Simulation summary

r2SCAN on HSE06 geometries gives a C–Li defect pair ($\mathrm{C_{O}}$–$\mathrm{Li_{i}}$) in monoclinic HfO$_{2}$ in P2$_{1}$/c (charge 0, spin 1/2, on the O site with 4 Hf at a mean 2.20 Å, about C1 symmetry, nucleus: Hf with 6 O at 2.03 to 2.25 Å and 1 C at 2.31 Å, 2.31 Å from the atom with the most spin) (remark: the isotropic part lacks core polarization) an isotropic ¹⁷⁷Hf hyperfine coupling a of 120 MHz and an axial ¹⁷⁷Hf hyperfine coupling b (A∥ = a + 2b) of 17.3 MHz.
PBEsol on HSE06 geometries gives an Y–H defect pair ($\mathrm{Y_{Zr}}$–$\mathrm{H_{i}}$) in ordered Hf$_{0.5}$Zr$_{0.5}$O$_{2}$ in Pc (polar orthorhombic phase, Hf and Zr in alternate (001) planes, charge +1, spin 1/2, about C1 symmetry, nucleus: Hf with 7 O at 2.09 to 2.26 Å, 2.1 Å from the atom with the most spin) (remark: a lower, rearranged state exists; the isotropic part lacks core polarization) an isotropic ¹⁷⁷Hf hyperfine coupling a of -13.9 MHz and an axial ¹⁷⁷Hf hyperfine coupling b (A∥ = a + 2b) of -0.32 MHz.